{"compound": "β-carborundum", "system": "Si monovacancy adjacent to a C-on-Si antisite defect (VSi–CSi)", "method": "HSE06 hybrid DFT", "remark": "C_Si–v_Si(+1) can rearrange into a lower defect; C_Si–v_Si can rearrange into a lower defect; v_Si(+1) can rearrange into a lower defect; v_Si can rearrange into a lower defect", "Eb for (C(Si)–V(Si))^+ formed from C(Si)^0 + V(Si)^+ (energy cost of separating the pair) [eV]": 0.83}
{"compound": "wurtzite GaN", "space_group": "P63mc", "system": "Li on Ga's site next to Li on Ga's site", "method": "HSE06 hybrid DFT", "remark": "the host may rearrange around Li_Ga–Li_Ga(-1)", "Eb for (Li(Ga)–Li(Ga))^- formed from Li(Ga)^- + Li(Ga)^0 (energy cost of separating the pair) [eV]": 1.09}
{"compound": "InGaZnO4 (indium gallium zinc oxide)", "space_group": "P2/m, monoclinic", "system": "In monovacancy adjacent to Si incorporated on the Ga sublattice (VIn–SiGa), compositionally ordered alloy", "method": "HSE06 hybrid DFT", "remark": "Si_Ga–v_In(+1) can rearrange into a lower defect; the host may rearrange around Si_Ga–v_In(+1); Si_Ga–v_In can rearrange into a lower defect; the host may rearrange around v_In(0)", "Eb for (Si(Ga)–V(In))^+ formed from Si(Ga)^+ + V(In)^0 (energy cost of separating the pair) [eV]": 0.34}
{"compound": "diamond cubic elemental silicon", "space_group": "Fd-3m, cubic", "system": "H interstitial adjacent to substitutional Ag (H(i)–Ag(Si))", "method": "HSE06 hybrid DFT", "Eb for (Ag(Si)–H(i))^+ formed from Ag(Si)^0 + H(i)^+ (energy cost of separating the pair) [eV]": 0.91, "Eb for (Ag(Si)–H(i))^0 formed from Ag(Si)^- + H(i)^+ (energy cost of separating the pair) [eV]": 1.50, "Eb for (Ag(Si)–H(i))^- formed from Ag(Si)^0 + H(i)^- (energy cost of separating the pair) [eV]": 1.56}
{"compound": "monoclinic hafnium dioxide", "space_group": "P2_1/c, monoclinic", "system": "Hf monovacancy adjacent to Ti incorporated on the Hf sublattice (VHf–TiHf)", "method": "PBE0", "remark": "some electrons of Ti_Hf–v_Hf(-5) may be the host's own; Ti_Hf–v_Hf(-5) may not be converged; Ti_Hf–v_Hf can rearrange into a lower defect; v_Hf(-4) may not be converged", "Eb for (Ti(Hf)–V(Hf))^5- formed from Ti(Hf)^- + V(Hf)^4- (energy cost of separating the pair) [eV]": -0.58}
{"compound": "cubic indium sesquioxide", "system": "In monovacancy adjacent to W incorporated on the In sublattice (VIn–WIn)", "method": "r2SCAN meta-GGA", "Eb for (W(In)–V(In))^0 formed from W(In)^3+ + V(In)^3- (energy cost of separating the pair) [eV]": 3.94}
{"compound": "diamond-cubic germanium", "space_group": "Fd-3m, cubic", "system": "H interstitial adjacent to substitutional C (H(i)–C(Ge))", "method": "r2SCAN meta-GGA", "Eb for (C(Ge)–H(i))^- formed from C(Ge)^0 + H(i)^- (energy cost of separating the pair) [eV]": 1.31}
{"compound": "cubic diamond (carbon)", "system": "As–vacancy pair (VC–AsC)", "method": "HSE06 hybrid DFT", "Eb for Fermi level at the valence band maximum (energy cost of separating the pair) [eV]": 4.44, "Eb for Fermi level in the middle of the gap (energy cost of separating the pair) [eV]": 8.46, "Eb for Fermi level at the conduction band minimum (energy cost of separating the pair) [eV]": 10.39, "Eb for neutral pair from neutral constituents (energy cost of separating the pair) [eV]": 10.00}
{"compound": "monoclinic ZrO2", "space_group": "P21/c", "system": "C on O's site next to Si on Zr's site", "method": "HSE06 hybrid DFT", "remark": "the host may rearrange around C_O–Si_Zr(+6); C_O–Si_Zr(+6) may not be converged; C_O(+6) may not be converged", "Eb for (C(O)–Si(Zr))^6+ formed from C(O)^6+ + Si(Zr)^0 (energy cost of separating the pair) [eV]": 2.03}
{"compound": "anatase (titanium(IV) oxide)", "system": "N incorporated on the O sublattice adjacent to Mg incorporated on the Ti sublattice (NO–MgTi)", "method": "HSE06 hybrid DFT", "remark": "Mg_Ti–N_O(+5) has rearranged away from the named sites; Mg_Ti–N_O(+5) may not be converged", "Eb for Fermi level in the middle of the gap (energy cost of separating the pair) [eV]": 1.87}
{"compound": "β-Ga2O3", "space_group": "C2/m", "system": "In on Ga's site next to a vacancy of Ga", "method": "HSE06 hybrid DFT", "remark": "In_Ga–v_Ga(-3) may not be converged; In_Ga–v_Ga can rearrange into a lower defect; v_Ga can rearrange into a lower defect", "Eb for Fermi level at the conduction band minimum (energy cost of separating the pair) [eV]": 0.00}
{"compound": "A-type lanthanum(III) oxide", "system": "La monovacancy adjacent to Ge incorporated on the La sublattice (VLa–GeLa)", "method": "PBE0", "remark": "the host may rearrange around Ge_La–v_La(0); Ge_La–v_La can rearrange into a lower defect; the host may rearrange around v_La(-1)", "Eb for (Ge(La)–V(La))^0 formed from Ge(La)^+ + V(La)^- (energy cost of separating the pair) [eV]": 0.41}
{"compound": "bixbyite yttrium(III) oxide", "system": "N incorporated on the O sublattice adjacent to N incorporated on the O sublattice (NO–NO)", "method": "PBE0", "remark": "N_O–N_O(+4) may not be converged; the host may rearrange around N_O–N_O(+4)", "Eb for (N(O)–N(O))^4+ formed from N(O)^2+ + N(O)^2+ (energy cost of separating the pair) [eV]": 2.92}
{"compound": "HfZrO4 (hafnium zirconate)", "space_group": "Pc, monoclinic", "system": "Ti incorporated on the Hf sublattice adjacent to Mg incorporated on the Hf sublattice (TiHf–MgHf), compositionally ordered alloy", "method": "PBE0", "remark": "the host may rearrange around Mg_Hf(0)", "Eb for (Mg(Hf)–Ti(Hf))^0 formed from Mg(Hf)^0 + Ti(Hf)^0 (energy cost of separating the pair) [eV]": 0.38}
{"compound": "beta-trisilicon tetranitride", "system": "Ge incorporated on the Si sublattice adjacent to C incorporated on the N sublattice (GeSi–CN)", "method": "HSE06 hybrid DFT", "Eb for (C(N)–Ge(Si))^+ formed from C(N)^+ + Ge(Si)^0 (energy cost of separating the pair) [eV]": 0.30, "Eb for (C(N)–Ge(Si))^0 formed from C(N)^0 + Ge(Si)^0 (energy cost of separating the pair) [eV]": 0.22, "Eb for (C(N)–Ge(Si))^- formed from C(N)^- + Ge(Si)^0 (energy cost of separating the pair) [eV]": 0.23}
{"compound": "rhombohedral lanthanum aluminum oxide", "space_group": "R-3c, rhombohedral", "system": "Sr incorporated on the La sublattice adjacent to F incorporated on the O sublattice (SrLa–FO)", "method": "HSE06 hybrid DFT", "Eb for neutral pair from neutral constituents (energy cost of separating the pair) [eV]": 5.39}
{"compound": "zinc-blende GaAs", "space_group": "F-43m", "system": "As on Ga's site next to Mg on Ga's site", "method": "r2SCAN meta-GGA", "Eb for (As(Ga)–Mg(Ga))^+ formed from As(Ga)^2+ + Mg(Ga)^- (energy cost of separating the pair) [eV]": 0.54, "Eb for (As(Ga)–Mg(Ga))^0 formed from As(Ga)^+ + Mg(Ga)^- (energy cost of separating the pair) [eV]": 0.30, "Eb for (As(Ga)–Mg(Ga))^- formed from As(Ga)^0 + Mg(Ga)^- (energy cost of separating the pair) [eV]": 0.06}
{"compound": "alpha-aluminium oxide", "system": "Hf incorporated on the Al sublattice adjacent to F incorporated on the O sublattice (HfAl–FO)", "method": "HSE06 hybrid DFT", "remark": "some electrons of F_O–Hf_Al(-3) may be the host's own; some electrons of Hf_Al(-2) may be the host's own", "Eb for (F(O)–Hf(Al))^3- formed from F(O)^- + Hf(Al)^2- (energy cost of separating the pair) [eV]": 2.70}
{"compound": "low quartz (silicon(IV) oxide)", "system": "Hf incorporated on the Si sublattice adjacent to C incorporated on the O sublattice (HfSi–CO)", "method": "r2SCAN meta-GGA", "remark": "C_O–Hf_Si(-1) has rearranged away from the named sites", "Eb for (C(O)–Hf(Si))^- formed from C(O)^- + Hf(Si)^0 (energy cost of separating the pair) [eV]": 0.50}
{"compound": "HfSiO4 (hafnium(IV) silicate)", "space_group": "I4_1/amd, tetragonal", "system": "O monovacancy adjacent to a Si-on-Hf antisite defect (VO–SiHf)", "method": "HSE06 hybrid DFT", "remark": "some electrons of v_O(-3) may be the host's own", "Eb for Fermi level at the conduction band minimum (energy cost of separating the pair) [eV]": -1.36}
{"compound": "fluorite calcium difluoride", "system": "Ca monovacancy adjacent to La incorporated on the Ca sublattice (VCa–LaCa)", "method": "HSE06 hybrid DFT", "remark": "the host may rearrange around v_Ca(0)", "Eb for neutral pair from neutral constituents (energy cost of separating the pair) [eV]": 7.77}
{"compound": "zinc-blende aluminium arsenide", "space_group": "F-43m, cubic", "system": "As monovacancy adjacent to Be incorporated on the Al sublattice (VAs–BeAl)", "method": "HSE06 hybrid DFT", "remark": "the host may rearrange around Be_Al–v_As(-2)", "Eb for Fermi level at the conduction band minimum (energy cost of separating the pair) [eV]": -0.20}
{"compound": "c-boron nitride", "system": "nitrogen–boron divacancy (VN–VB)", "method": "HSE06 hybrid DFT", "remark": "v_N can rearrange into a lower defect", "Eb for (V(B)–V(N))^2+ formed from V(B)^0 + V(N)^2+ (energy cost of separating the pair) [eV]": 3.13, "Eb for (V(B)–V(N))^+ formed from V(B)^0 + V(N)^+ (energy cost of separating the pair) [eV]": 2.61, "Eb for (V(B)–V(N))^0 formed from V(B)^- + V(N)^+ (energy cost of separating the pair) [eV]": 3.03, "Eb for (V(B)–V(N))^- formed from V(B)^2- + V(N)^+ (energy cost of separating the pair) [eV]": 3.47}
{"compound": "zinc-blende SiGe", "system": "F interstitial adjacent to a Ge monovacancy (F(i)–V(Ge)), compositionally ordered alloy", "method": "r2SCAN meta-GGA", "remark": "v_Ge–F_i can rearrange into a lower defect; v_Ge(-1) can rearrange into a lower defect; F_i can rearrange into a lower defect", "Eb for (V(Ge)–F(i))^2- formed from V(Ge)^- + F(i)^- (energy cost of separating the pair) [eV]": 2.32}